DFT results

WC predicts that the (110) surface of TiRuRhAl (F-43m) (6.4 Å film) (remark: doubtful: it includes the strain energy of another functional's geometry) has a surface formation energy of 2.6 J/m². PBEsol gives the (001) surface plane of PbTe2 (Pnnm, no. 58) (4.7 Å film) a surface formation energy of 0.2 J/m². PBEsol predicts that the (100) surface of Ta2Mo (P4/nmm) (8.0 Å film) has a surface formation energy of 3.2 J/m². r²SCAN gives the (010) surface plane of GaAl2PSb2 (Cm, no. 8) (4.2 Å film) a surface formation energy of 0.6 J/m². r²SCAN predicts that the (10-11) surface plane of Sc4Pt2Ag (R-3m, no. 166) (7.9 Å film) (remark: doubtful: it includes the strain energy of another functional's geometry) has a surface formation energy of 1.5 J/m². BEEF-vdW gives the (001) surface plane of WNiSi (Pnma, no. 62) (10.4 Å film) (remark: doubtful: it includes the strain energy of another functional's geometry) a surface formation energy of 2.7 J/m². HSE06 predicts that the (11-20) surface plane of Ta2N (P-31m, no. 162) (10.5 Å film) (remark: doubtful: it includes the strain energy of another functional's geometry) has a surface formation energy of 3.6 J/m². r²SCAN gives the (001) surface of AuAg3 (Cmcm) (7.1 Å film) a surface formation energy of 0.9 J/m². r²SCAN+SOC gives the (010) surface of MgZr3Pt2PdIn2 (Amm2) (19.6 Å film) (remark: doubtful: it includes the strain energy of another functional's geometry) a surface formation energy of 1.8 J/m². rev-vdW-DF2 predicts that the (110) surface plane of LaRhGe (I41md, no. 109) (7.6 Å film) (remark: doubtful: it includes the strain energy of another functional's geometry) has a surface formation energy of 1.3 J/m². r²SCAN gives the (110) surface plane of ScInMnSe3 (Cmcm, no. 63) (7.4 Å film) (remark: not the ground state; doubtful: it includes the strain energy of another functional's geometry) a surface formation energy of 0.4 J/m². HSE06 gives the (100) surface of SrZn2AlSi (I4mm) (8.5 Å film) (remark: doubtful: it includes the strain energy of another functional's geometry) a surface formation energy of 0.9 J/m². r²SCAN gives the (10-10) surface plane of ZnRhF6 (R-3, no. 148) (5.8 Å film) a surface formation energy of 0.4 J/m². HSE06 gives the (010) surface of Ba6Mg5Ag (Cmmm) (9.0 Å film) (remark: doubtful: it includes the strain energy of another functional's geometry) a surface formation energy of 0.5 J/m². r²SCAN predicts that the (110) surface plane of Rb3TaSe2Po2 (Fmm2, no. 42) (8.5 Å film) has a surface formation energy of 0.2 J/m². HSE06 predicts that the (11-20) surface plane of CoCuAl3 (R3m, no. 160) (8.2 Å film) (remark: doubtful: it includes the strain energy of another functional's geometry) has a surface formation energy of 1.2 J/m².